With TASK, we obtain for orthorhombic As₂B₃Sb (#44) ((010) plane strained biaxially by +2.4%, remaining dimensions unchanged) a calculated electronic band gap of 1.31 eV.